Calculated properties

TiMoNi4Si9 (space group Cm), Cu_Ni center (site 4 of 4), 1 in 12; HSE06 hybrid DFT; density of states within about 0.4 eV of the Fermi level: 0.304 states/eV per atom
InGa6PN3Sb3 (space group Cm); r2SCAN meta-GGA; density of states within about 0.4 eV of the Fermi level: 0.228 states/eV per atom
Co6ZrSi4 (space group P-6m2), neutral H_i center, 33-atom cell; DFT-LDA; density of states within about 0.4 eV of the Fermi level: 0.639 states/eV per atom
Ti5Pd3 (space group P4/mmm); HSE06 hybrid DFT; density of states within about 0.4 eV of the Fermi level: 0.622 states/eV per atom